DFT results

At the transition-state theory on r2SCAN+rVV10 level, the reaction [C5H6O2]H* + Hf(NEtMe)4 → [C5H6O2]Hf(NEtMe)3* + HNEtMe (Hf(NEtMe)4 = tetrakis(ethylmethylamido)hafnium) at a full inhibitor layer of acetylacetone (enol) (bound by Hacac → C5H7O2* + ½ H2; 2.5 per nm²) on clean (0001) surface of ruthenium (10 Pa gas pressure, 1.57 nm² cell) (remark: not checked against measurements; the top may be a constrained point on the way into the layer; with estimated vibrations) shows a log10(r<sub>net</sub> / s⁻¹) per site at 150 °C, competing reactions neglected of -0.8, a log10(r<sub>net</sub> / s⁻¹) per site at 250 °C, competing reactions neglected of -2.0 and a log10(r<sub>net</sub> / s⁻¹) per site at 350 °C, competing reactions neglected of -2.7. According to transition-state theory on r2SCAN+rVV10, the reaction O-H* + SiH2I2 → O-SiH2I* + HI on amorphous SiO2 with 4.1 OH per nm² (1.45 nm² cell, gas at 10 Pa) (remark: this method missed its lab check on sticking probabilities; one patch of a glass that a learned potential made; the slab has a lower form) has a log10(r<sub>net</sub> / s⁻¹) per site at 150 °C, competing reactions neglected of -3.7, a log10(r<sub>net</sub> / s⁻¹) per site at 250 °C, competing reactions neglected of -3.3, a log10(r<sub>net</sub> / s⁻¹) per site at 350 °C, competing reactions neglected of -2.9 and a log10(r<sub>net</sub> / s⁻¹) per site at 450 °C, competing reactions neglected of -2.6. At the transition-state theory on optB88-vdW//r2SCAN+rVV10 level, the reaction MoCl5 → MoCl4* + Cl* at a full inhibitor layer of (dimethylamino)trimethylsilane (bound by SiMe3(NMe2) + H* → SiC3H9* + C2H7N; 2.5 per nm²) on native-oxide model for ruthenium consisting of a disordered RuO<sub>2</sub> layer on Ru(0001) with 3.8 OH per square nanometre (10 Pa gas pressure, 1.57 nm² cell) (remark: not checked against measurements; its electronic state is in doubt; one patch of a glass that a learned potential made; the product can fall back, so it assumes a further step that takes 1 s; the top may be a constrained point on the way into the layer; with estimated vibrations) shows a log10(r<sub>net</sub> / s⁻¹) per site at 250 °C, competing reactions neglected of -11.6, a log10(r<sub>net</sub> / s⁻¹) per site at 400 °C, competing reactions neglected of -12.3 and a log10(r<sub>net</sub> / s⁻¹) per site at 550 °C, competing reactions neglected of -12.7. At the transition-state theory on rev-vdW-DF2//r2SCAN+rVV10 level, the reaction Hf(NMe2)4 → C8H23HfN4* + H* (by C-H scission; Hf(NMe2)4 = tetrakis(dimethylamido)hafnium) at a full inhibitor layer of butanethiol (bound by BuSH → C4H9S* + ½ H2; 5.6 per nm²), less one molecule per cell, on bare Cu(110) (1.08 nm² cell, gas at 10 Pa) (remark: not checked against measurements; a product has no bond to the surface, and might desorb; assumes that the H is carried off; the inhibitors move aside, over an unknown barrier; with estimated vibrations) shows a log10(r<sub>net</sub> / s⁻¹) per site at 150 °C, competing reactions neglected of -23.9, a log10(r<sub>net</sub> / s⁻¹) per site at 250 °C, competing reactions neglected of -20.4 and a log10(r<sub>net</sub> / s⁻¹) per site at 350 °C, competing reactions neglected of -18.0. According to transition-state theory on HSE06-D3(BJ)//r2SCAN+rVV10, the reaction Ru(tmm)(CO)3 → Ru(tmm)(CO)2* + CO (Ru(tmm)(CO)3 = tricarbonyl(trimethylenemethane)ruthenium) at a full inhibitor layer of bis(dimethylamino)dimethylsilane (bound by SiMe2(NMe2)2 + H* → SiC4H12N* + C2H7N; 1.4 per nm²) on Cu native-oxide surrogate, Cu<sub>2</sub>O(100) with 5.6 bridging OH per square nanometer (10 Pa gas pressure, 1.43 nm² cell) (remark: not checked against measurements; with estimated vibrations) has a log10(r<sub>net</sub> / s⁻¹) per site at 150 °C, competing reactions neglected of -18.0, a log10(r<sub>net</sub> / s⁻¹) per site at 250 °C, competing reactions neglected of -14.8 and a log10(r<sub>net</sub> / s⁻¹) per site at 350 °C, competing reactions neglected of -12.6. According to transition-state theory on r2SCAN+rVV10, the reaction Ru(tmm)(CO)3 → Ru(tmm)(CO)2* + CO (Ru(tmm)(CO)3 = tricarbonyl(trimethylenemethane)ruthenium) at a full inhibitor layer of (dimethylamino)trimethylsilane (bound by SiMe3(NMe2) + H* → SiC3H9* + C2H7N; 3.9 per nm²), less one molecule per cell, on amorphous Ta<sub>2</sub>O<sub>5</sub> with 4.7 OH/nm² (10 Pa gas pressure, 1.27 nm² cell) (remark: not checked against measurements; one patch of a glass that a learned potential made; the slab has a lower form; with estimated vibrations) has a log10(r<sub>net</sub> / s⁻¹) per site at 150 °C, competing reactions neglected of -20.7, a log10(r<sub>net</sub> / s⁻¹) per site at 250 °C, competing reactions neglected of -16.9 and a log10(r<sub>net</sub> / s⁻¹) per site at 350 °C, competing reactions neglected of -14.3. According to transition-state theory on r2SCAN+rVV10, the reaction N-H* + Ru(EtCp)2 → N-Ru(EtCp)* + EtCpH (Ru(EtCp)2 = bis(ethylcyclopentadienyl)ruthenium) at a full inhibitor layer of butylamine (bound by BuNH2 → C4H11N*; 1.7 per nm²), less one molecule per cell, on amorphous Si<sub>3</sub>N<sub>4</sub> film surface with NH<sub>2</sub> and NH site densities of 4.3 and 4.3 nm⁻², respectively (10 Pa gas pressure, 1.16 nm² cell) (remark: not checked against measurements; an unconfirmed saddle; its edge-sharing tetrahedra may be unusually reactive; one patch of a glass that a learned potential made; the separated products may be too high; the slab has a lower form; with estimated vibrations) has a log10(r<sub>net</sub> / s⁻¹) per site at 150 °C, competing reactions neglected of -20.7, a log10(r<sub>net</sub> / s⁻¹) per site at 250 °C, competing reactions neglected of -17.0 and a log10(r<sub>net</sub> / s⁻¹) per site at 350 °C, competing reactions neglected of -14.5. According to transition-state theory on rev-vdW-DF2//r2SCAN+rVV10, the reaction Ge-H* + Ge2H6 → Ge-GeH3* + GeH4 on 2×1 reconstruction of the Si<sub>0.5</sub>Ge<sub>0.5</sub> (100) surface terminated with one hydrogen per dimerized atom (10 Pa gas pressure, 1.22 nm² cell) (remark: this method missed its lab check on sticking probabilities; one random arrangement of the alloy; with estimated vibrations) has a log10(r<sub>net</sub> / s⁻¹) per site at 150 °C, competing reactions neglected of -19.2, a log10(r<sub>net</sub> / s⁻¹) per site at 250 °C, competing reactions neglected of -15.4, a log10(r<sub>net</sub> / s⁻¹) per site at 350 °C, competing reactions neglected of -12.8 and a log10(r<sub>net</sub> / s⁻¹) per site at 450 °C, competing reactions neglected of -10.9.